| formula | case | functional | remark | electric quadrupole coupling constant C_Q of the O-17 nucleus [MHz] | quadrupole asymmetry parameter η |
|---|---|---|---|---|---|
| InGaZnO4 quenched into the amorphous state at 270 K ps⁻¹ | O atom (bonded to 1 In, 1 Ga and 2 Zn; 2.41 Å from the defect) at an O vacancy (charge +2; the missing O was bonded to 2 In and 2 Zn; nearest metals Zn at 1.6 Å, Zn at 1.9 Å, In at 2.5 Å, In at 2.6 Å and Ga at 3.0 Å) | r²SCAN | such values missed their lab check; a learned potential made the glass; includes a lasting rearrangement of the glass | -1.80 | 0.15 |